Calculated properties

Crystal & Symmetry & Case & Functional & Remark & Result & lab value \\
\hline
Hg$_{3}$Zn$_{5}$S$_{5}$Se$_{3}$ & No. 156 & neutral Se vacancy (next to 4 Zn), periodic cell with 48 atoms & r2SCAN & - & calculated largest energy gap near the Fermi level 0.396 eV; calculated E$_{gap}$ (HOMO-LUMO) 0.396 eV & - \\
Ti3SnC & Cmcm & neutral Sn vacancy, 30-atom cell, from the pure elements & HSE06 & doubtful: it includes the strain energy of another functional's geometry & formation energy E$_{f}$ 3.3 eV & - \\
Ba2TiSnO6 & Pmm2 & - & HSE06 & - & calculated largest energy gap near the Fermi level 3.746 eV; calculated E$_{gap}$ (HOMO-LUMO) 3.746 eV & - \\
TiCl3 & C2/c & - & HISS & doubtful & calculated largest energy gap near the Fermi level 3.259 eV & - \\
LaZn$_{3}$Al & No. 107 & - & PBEsol & - & E$_{f}$ -0.4 eV/atom & - \\
α-lead dioxide & - & Fe substituting for Pb, 1-in-8 replacement & r2SCAN & doubtful: the moment doesn't fit the electron count, so bands are partly filled on this k-mesh & net magnetic moment of the simulation cell (spin only) 3.408 Bohr magnetons; largest local spin magnetic moment μ$_{spin}$ 2.675 Bohr magnetons & - \\
CdPbO3 & R-3 & (0001) surface, 10.0 Å film & mBEEF & doubtful: it includes the strain energy of another functional's geometry & surface energy σ 0.6 J/m2 & - \\
MoIr$_{2}$ & No. 63 & - & r2SCAN & - & volume 15 Å³/atom & - \\
cesium bromide(10-10) surface & No. 194 & film thickness 12.9 Å & PET-OMAD-S+D3(BJ) (machine-learned potential) & - & surface energy σ 0.3 J/m2 & - \\
zinc-blende aluminum arsenide(110) surface & No. 216 & film thickness 6.0 Å & r2SCAN & - & E$_{vac}$ − E$_{CBM}$ 5.0 eV & AlAs (F-43m): electron affinity 3.5 eV (300 K) \\
G-phase MnAl$_{12}$ & - & Co substituting for Al, 4.17% Co-doped & MS-PBEl & - & N(E) within ~0.4 eV of E$_{F}$ 0.439 states/eV per atom & - \\
Pd2AsTe & P21/c & - & r2SCAN & - & E$_{f}$ -0.3 eV/atom & - \\
Ca3Au2Zn2Sb4 & P-3m1 & neutral Sb-on-Zn antisite, 44-atom cell & r2SCAN & - & mean radial shift ⟨Δr⟩ of the defect's first neighbours (negative if inward) 0.234 Å; maximum host-atom displacement 0.770 Å & - \\
bismuth selenide & No. 11 & - & HSEsol & - & calculated band gap 1.5 eV & Bi2Se3 (tetradymite, R-3m): band gap 0.27 eV (298 K) \\
YCu$_{2}$O$_{4}$ & No. 88 & Lu substituting for Y, 1-in-4 replacement & r2SCAN & - & N(E) within ~0.4 eV of E$_{F}$ 0.234 states/eV per atom; spin polarization around the Fermi energy 88.67 %; net magnetic moment of the simulation cell (spin only) 4 Bohr magnetons; largest local spin magnetic moment μ$_{spin}$ 0.376 Bohr magnetons & - \\
rhombohedral lanthanum gallate & No. 167 & - & HSEsol & - & calculated largest energy gap near the Fermi level 5.396 eV; calculated E$_{gap}$ (HOMO-LUMO) 5.396 eV & LaGaO3 (orthorhombic perovskite, Pnma): band gap 4.4 eV \\